Computed values

bare Pt(111) surface, ordered monolayer of the phosphonic acid C10H6F17O3P (R-PO(OH)2 → RPO3H* + ½ H2, R = 1H,1H,2H,2H-perfluorodecyl), grafting density 3.75 molecules/nm², 1 per simulation cell; rev-vdW-DF2; count of tail torsion angles in the gauche state 0 per cell; mean count of surface attachment bonds 2 per molecule; average O–Pt bond length (molecule–surface) 2.16 Å
breaking of the silicon-silicon bond in SiF3-SiH2SiH3 (a molecular model of silicon) by HF under aqueous conditions, microsolvated by 3 extra waters, 1 mol/L etchant, associative route; r²SCAN-D4/SMD//B3LYP-D4 (remark: this method missed its lab check; B3LYP-D4 and ωB97M-V disagree, so the saddle may be misplaced); overall free-energy barrier ΔG‡ (25 °C, largest climb from the reactants or any earlier minimum) 84.5 kJ/mol; log10 of the per-bond transition state theory rate in s⁻¹ at 25 °C in 1 M etchant -2.0
amorphous In-Ga-Zn-O (In:Ga:Zn = 10:1:1), O atom (bonded to 4 In at 2.11 to 2.31 Å), defect-free, melt-quenched sample 6; r2SCAN (remark: such values missed their lab check; a learned potential made the glass); ¹⁷O C_Q -2.07 MHz; EFG tensor asymmetry 0.55
amorphous In-Ga-Zn-O (In:Ga:Zn = 1:3:2), Zn atom (bonded to 4 O; 2.66 Å from the defect) at interstitial H (charge -1; as a hydroxyl; nearest metals Zn at 2.7 Å, Ga at 2.7 Å, Ga at 2.9 Å, In at 2.9 Å and Ga at 3.2 Å); r2SCAN (remark: not checked against measurements; a learned potential made the glass; metals trap two of the electrons, and in HSE06 such forms are almost never as stable as charge +1; without the cell's charged background, about 0.2 eV higher per unit of positive charge; with the core hole its sign may differ); Zn 1s binding energy shift in the initial-state approximation, relative to the Zn mean in the pristine film 0.12 eV; initial-state Zn 1s core-level binding energy shift relative to the same atom in the defect-free structure 0.35 eV
MgO in Fm-3m, Ag on Mg's site, charge +2, spin 1/2, about D4h symmetry, nucleus: Mg with 6 O at 2.04 to 2.11 Å, 4.28 Å from the atom with the most spin, mean of 2 alike; DD-PBE0 on HSE06 geometries (remark: the isotropic part lacks core polarization); isotropic part of the ²⁵Mg hyperfine tensor -0.92 MHz; axial component b of the ²⁵Mg hyperfine tensor (A∥ = A_iso + 2b) -0.57 MHz
(101) surface of α-cristobalite SiO2 with 4.9 Q³ silanols/nm², band of the bend of OH bonded to Si (mixed with the Si-O stretch of OH bonded to Si; motion of the slab's own bonds; one mode per cell) at the reacting site before the step O-H* + Hf(MeCp)2Me(OMe) → O-Hf(MeCp)Me(OMe)* + MeCpH, in-plane cell area of 1.6 nm²; PBEsol (remark: such values missed their lab check in r2SCAN+rVV10); harmonic vibrational wavenumber ν̃ 991 1/cm
AlAs, vacancy-H pair (V_As–H_i), charge -2, atom: Al with 3 As at 2.49 to 2.61 Å and 1 Al at 2.67 Å, bonded to the defect's own Al; HSE06 ΔSCF on r²SCAN geometries (remark: such values missed their lab check, which had only other elements; one k-point can split like atoms by about 0.3 eV); change in aluminum 2p binding energy from its perfect-crystal value -1.32 eV
sapphire (Al2O3), interstitial W, net spin moment: 1 μB for charge +5, 0 μB for charge +4; r2SCAN (remark: one charge is never the lowest (negative U); the same atoms are lower as another defect; it has rearranged away from the named sites; a lower electronic state was found; an unsure charge correction; such values missed their lab check); Franck–Condon relaxation energy in charge state +5 after a vertical transition from charge state +4 1.79 eV; Franck–Condon relaxation energy in charge state +4 after a vertical transition from charge state +5 1.74 eV
missing niobium atom on the C40 NbSi2(11-20) surface terminated by both niobium and silicon, bulk-truncated surface, most stable termination; PBEsol + transition-state theory with r²SCAN vibrations (remark: the same calculation in r2SCAN missed its lab check on pure metals' adatoms; a lower path may exist; may not be converged with the cell's size; this ideal face wouldn't be stable in equilibrium); log10 of the single-defect diffusivity transverse to [001] in cm² s⁻¹ at 300 °C -19.6; log10 of the mass-transfer surface diffusivity δs·Ds in cm^3/s across [001] at 100 °C, stoichiometric composition -42.3; log10 of the mass-transfer surface diffusivity δs·Ds in cm^3/s across [001] at 300 °C, stoichiometric composition -30.0; log10 of the mass-transfer surface diffusivity δs·Ds in cm^3/s across [001] at 400 °C, stoichiometric composition -26.6
(111)-stacked superlattice of perovskite-structured BaTiO3 and BaZrO3, 3 and 1 cation planes in turn, stress-free, space group Cm, pseudocubic axes a ≤ b ≤ c; LDA (remark: not checked against measurements; functionals give different space groups); mean Ti polar displacement ⟨ua⟩ 0.032 Å; average polar shift of Ti in the b direction 0.032 Å; average Ti polar off-centering along c 0.053 Å
pristine (110) surface of rutile SnO2, ordered monolayer of the carboxylic acid C12H25NO2 (R-COOH → RCOO* + H*, R = 11-aminoundecyl, H* on a surface anion), grafting density 3.11 molecules/nm², 2 per simulation cell; rev-vdW-DF2 (remark: this kind of calculation missed its lab check; sensitive to the slab's thickness; such changes were mostly too negative); work function change upon coating (vacuum level shift, no band bending) -2.50 eV
Si₂Ge≡Ge• centre near the SiO2/relaxed Si0.5Ge0.5(001) interface, 0.5 Å into the Si0.5Ge0.5 from interface 2, total charge 0, reaction: Ge-H → H in one of that atom's back bonds; RPBE (remark: one path at one site in one model; the same calculation in HSE06 missed its lab check); forward reaction barrier 1.29 eV
AlN(0001), with three F for every four top Al atoms, after replacing 1.0 N per nm² by 3 F each, removal of one surface atom as AlF3(g), surface area of 1.00 nm² per cell; RPBE//r²SCAN+rVV10 (remark: not checked against measurements; a rebuilt layer, which a real surface needn't reach; an upper bound; the polar slab has an unscreened field); ΔE_rem (minimum over sites found, any ligands supplied by the surface) 3.45 eV
monoclinic HfO2 in P21/c, No. 14, N-Y pair (N_O–Y_Hf), charge -1, spin 1/2, on the O site with 4 Hf at a mean 2.20 Å, about C1 symmetry, nucleus: Hf with 6 O at 2.06 to 2.24 Å and 1 N at 2.22 Å, 2.22 Å from the atom with the most spin; HSE06 (remark: this charge is never the stable one; the isotropic part lacks core polarization); Hf-177 isotropic HFCC -18.5 MHz; axial part (A∥ − A_iso)/2 of the ¹⁷⁷Hf hyperfine tensor -0.92 MHz
In-Ga-O in the amorphous phase (In:Ga at. ratio 1:5), O atom (bonded to 2 In and 2 Ga; 2.47 Å from the defect) at interstitial H (charge -1; as H on metal; nearest metals Ga at 1.7 Å, In at 1.8 Å, Ga at 2.3 Å, In at 2.8 Å and Ga at 3.6 Å); LAK on r²SCAN geometries (remark: such values missed their lab check; a learned potential made the glass; usually not the lowest form at this charge); ¹⁷O C_Q 1.44 MHz
V_O in amorphous Sn-Zn-O (Sn:Zn = 2:1 at. ratio), mean across sites, EF at CBM, reservoir ½O2; HISS (remark: a learned potential made the glass; not checked against measurements; some of its traps are shallow in r2SCAN, and may ionise in a larger cell); E_f (q = 0) 3.74 eV
polar orthorhombic HfO2 (space group Pca2_1) with 6.25% of the cations replaced by Y and 3.12% by W, 0 GPa, one Hf29Y2WO64 quasirandom supercell, spatially uniform +P to −P switching, tetragonal pathway; PBEsol (remark: the same calculation in r2SCAN+rVV10 missed its lab check; real films switch at far lower fields); Ec,int from the path's maximum slope, forward direction 14.9 MV/cm; backward intrinsic coercive field (maximum-slope estimate from the switching path) 15.7 MV/cm
TaBr adsorbed on Al-terminated Al3Ta(110) precovered with 17.9 Ta per nm², 1.4 nm² cell; RPBE//rev-vdW-DF2 (remark: the same calculation in rev-vdW-DF2 missed its lab check on clean surfaces); ΔEf (vs. Ta(s), HBr(g), H2(g)) -2.10 eV; ΔE_ads relative to the clean surface (positive = weaker adsorption) -1.85 eV
the reaction CoH(PF3)4(g) + 2 SiH2I2(g) → CoSi2(s) + 4 PF3(g) + 1/2 H2(g) + 4 HI(g); rev-vdW-DF2 (remark: this method missed its lab check, putting depositions too far uphill); reaction energy (electronic) 2.97 eV; free energy of reaction, ΔGr, at 200 °C and a partial pressure of 1 bar for each gas -1.17 eV; free energy of reaction, ΔGr, at 300 °C and a partial pressure of 1 bar for each gas -1.93 eV; free energy of reaction, ΔGr, at 400 °C and a partial pressure of 1 bar for each gas -2.69 eV
isolated Zr atom on substrate-free single-layer h-BN with a 21.8° misorientation tilt boundary of pentagons and heptagons having homonuclear N-N bonds, at the site where it settles coming from above, 96 atoms per repeat unit of the sheet; r²SCAN+rVV10 (remark: the cell has a second, opposite boundary); highest occupied eigenvalue aligned to the electrostatic vacuum potential on the atom's side -3.14 eV; E_LUMO − E_vac (atom side) -2.36 eV
amorphous In-Ga-Zn oxide (In:Ga:Zn = 1:4:1), O atom (bonded to 1 In and 2 Ga; 3.56 Å from the defect) at interstitial H (charge -1; as a hydroxyl; nearest metals Ga at 2.5 Å, Ga at 2.7 Å, In at 2.7 Å, In at 2.7 Å and Zn at 2.8 Å); HSE06 on r²SCAN geometries (remark: such values missed their lab check; a learned potential made the glass; metals trap two of the electrons, and in HSE06 such forms are almost never as stable as charge +1; includes a lasting rearrangement of the glass); ¹⁷O C_Q 4.60 MHz
β-Si3N4(0001) with 6.0 NH2 and 6.0 NH per nm², band of the antisymmetric Si-N stretch of N bonded to Hf and two Si (one mode per cell) at the reacting site before the step N-HfCl2(NH2)* + NH3 → N-HfCl(NH2)2* + HCl (earlier: HfCl4 binds at N-H and loses Cl as HCl, then NH3 replaces the grafted group's Cl with NH2, releasing HCl), 1.5 nm² cell; PBEsol; average length of the bonds undergoing the stretching vibration 1.700 Å
In-Ga-O in the amorphous phase (In:Ga at. ratio 2:1), In atom (neighbours O at 2.03, 2.04, 2.11, 2.16 and 2.19 Å; nearest metal In at 3.13 Å), defect-free, melt-quenched sample 4; LAK ΔSCF on r²SCAN geometries (remark: not checked against measurements; a learned potential made the glass); In 3d XPS binding energy shift vs. the mean over In atoms in the defect-free film -0.44 eV
LaAlO3 glass, one H2O molecule, most stable site in a single supercell, center 2.41 Å from the nearest unperturbed host atom, shortest guest–host distance d(H–O) = 1.53 Å, static; r²SCAN+rVV10 (remark: a learned potential made the glass; for the intact gas, which may also react with the glass); highest harmonic frequency from the guest-only partial Hessian 3140 1/cm; 2nd highest harmonic normal-mode frequency of the gas species with the glass network fixed 2680 1/cm; harmonic vibrational frequency of the guest's 3rd highest mode with the glass atoms frozen 1470 1/cm; 4th highest harmonic vibrational wavenumber of the guest in the rigid glass 1140 1/cm; 5th highest harmonic vibrational wavenumber of the guest in the rigid glass 880 1/cm; 6th highest harmonic vibrational wavenumber of the guest in the rigid glass 810 1/cm
C2H5* dissociation to C2H4* + H* over Si-terminated HfSi(210) (lattice constants b < c < a); r²SCAN+rVV10//rev-vdW-DF2 (remark: the same calculation in rev-vdW-DF2 missed its lab check); energy barrier for the surface reaction from the adsorbed initial state 0.48 eV
MgZnSe2 in P-4m2, interstitial Ag, an ordered alloy, in the growth that favours it most, with chemical potentials relative to the elements of 0 eV for Ag; r²SCAN+rVV10 with HSE06 band edges (remark: a lower state may be missing; not checked against measurements); E_f(q = +1, EF = E_VBM) -0.14 eV; E_f(q = -1, EF = E_VBM) 5.50 eV; energy of defect formation with the Fermi level at the gap centre 1.33 eV
4H-CSi, Si-site vanadium adjacent to interstitial F, lowest-energy structure taken separately for each charge; DD-r²SCAN (remark: not checked against measurements); relaxation volume for q = -2, EF at the VBM 14.8 Å^3; relaxation volume at charge -2, Fermi level at the bottom of the conduction band 13.8 Å^3; linear strain dependence of the formation energy under in-plane biaxial tension on (001), defect charge -2, Fermi level pinned at the valence band edge -325 meV/%; rate of change of the formation energy with uniaxial-stress tensile strain along [100], q = -2, Fermi energy at the valence band edge, lowest value over orientations -136 meV/%; formation energy change per unit tensile strain under [100] uniaxial stress, highest value over orientations, q = -2, EF at the valence band maximum -117 meV/%
exit-channel complex of the protolysis GeCl2(NH2)2(g) + NH3(g) → GeCl(NH2)3(g) + HCl(g), S = 0; ωB97X-D3(BJ); entropy relative to the separated reactants at 298 K and 1 bar -144.2 J/(mol K); total Hirshfeld charge of the reactant 1 fragment -0.09 e
silicon dangling bond backed by two Si and one Ge near the interface of SiO2 on Si0.75Ge0.25(110) biaxially strained to Si, 0.8 Å into the Si0.75Ge0.25 from interface 2, total charge 0, reaction: Si-H → bare Si + H in a nearby bond; RPBE + transition-state theory with a kT/h prefactor (remark: one path at one site in one model; more than one step, with one saddle converged; the same calculation in HSE06 missed its lab check); log10 of the forward rate constant (s⁻¹) from the ZPE-corrected barrier at 125 °C -16.8; log10 of the forward rate constant (s⁻¹) from the ZPE-corrected barrier at 400 °C -4.4
WH2Cl3 + AlH3 → WH3Cl2 + AlH2Cl (gas-phase ligand exchange); PW6B95-D3(BJ)//ωB97X-D3(BJ) (remark: not checked against measurements; a structure keeps a stray imaginary mode; strong spin-orbit coupling is left out); ΔrH(298 K) -54.3 kJ/mol
Si0.5Ge0.5(100)-(2×1), with one H on each dimer atom, Cl atom (in Cl5Si2; bonded to Si; one of 5 alike) of the adsorbed product of the step Si-H* + Si2Cl6 → Si-Si(SiCl3)Cl2* + HCl (SiCl3 = trichlorosilyl), coverage 0.82 per nm²; r²SCAN ΔSCF on r²SCAN+rVV10 geometries (remark: not checked against measurements; one random arrangement of the alloy; the product may have lower forms); Cl 2p3/2 binding energy minus that of Cl bonded to Si in gaseous Si2Cl6 -1.55 eV; Cl 2p3/2 BE shift, initial-state part (reference: Cl bonded to Si in gas-phase Si2Cl6) -0.34 eV; final-state component ΔE_final of the Cl 2p3/2 shift from Cl bonded to Si in Si2Cl6 gas -1.21 eV
interstitial O in a TiN(001)/m-HfO2(010)/TiN(001) stack with an excess of 3.7 O per nm², sheet concentration of 9.4×10¹³ cm⁻² in monoclinic-phase HfO2, located 6.9 Å from the electrode's outer atomic plane at interface 1; HSE06 (remark: one site in one model; the defect moves or rebonds away from this site; a lone defect's would differ; only one void was searched; not checked against measurements); defect formation energy at the electrode Fermi level, referenced to O2 molecules -0.75 eV